wurtzite GaN (P6₃mc, no. 186), Mg–vacancy complex (Mg_{Ga}–V_{N}), charge +1, spin 1/2, about Cs symmetry, nucleus: Ga with 4 N at 1.93 to 2.00 Å, 6.25 Å from the atom with the most spin by PBEsol on HSE06 geometries (remark: this charge is never the stable one; rough, as it's sensitive to the k-mesh; the isotropic part lacks core polarization) → isotropic hyperfine parameter a(⁶⁹Ga) 33.7 MHz, ⁶⁹Ga anisotropic hyperfine parameter b (A∥ = a + 2b) 1.44 MHz
monoclinic Ga₂O₃, Na-on-Ga substitution (Na_{Ga}), charge -1, spin 1/2, on the Ga site with 6 O at a mean 2.00 Å, about C1 symmetry, nucleus: Ga with 4 O at 1.83 to 1.85 Å, 3.16 Å from the atom with the most spin by r2SCAN on HSE06 geometries (remark: the isotropic part lacks core polarization; in a test radical the isotropic part was over 25% off the all-electron value) → isotropic hyperfine parameter a(⁶⁹Ga) -10.8 MHz, ⁶⁹Ga anisotropic hyperfine parameter b (A∥ = a + 2b) 0.42 MHz
Ga1 In1 O4 Zn1 (P2/m, no. 10), zinc divacancy (V_{Zn}–V_{Zn}), Ga and Zn ordered in rows, charge -1, spin 1/2, about C1 symmetry, nucleus: Ga with 5 O at 1.88 to 2.06 Å, 2.89 Å from the atom with the most spin by r2SCAN on HSE06 geometries (remark: the isotropic part lacks core polarization; in a test radical the isotropic part was over 25% off the all-electron value) → isotropic hyperfine parameter a(⁶⁹Ga) -61.0 MHz, ⁶⁹Ga anisotropic hyperfine parameter b (A∥ = a + 2b) 1.68 MHz